First-principles data

BaSeO3(1 0 -1) [P21/m], terminated by Se over 2 O, from the bulk band edges; HSE06; electron affinity: 1.34 eV
akimotoite (MgSiO3) [R-3], (10-11)-oriented surface, terminated by O over Si; r2SCAN; position of filled surface states above the valence band edge: 0.73 eV; bulk CBM minus lowest unoccupied surface-state energy: 1.05 eV; direction-averaged surface stress (tensile positive): -0.2 N/m